(11$\bar{2}$0) In$_{2}$Al$_{2}$P$_{3}$As surface [P3m1], t$_{film}$ = 8.1 Å by HSE06 → calculated energy band gap 2.51 eV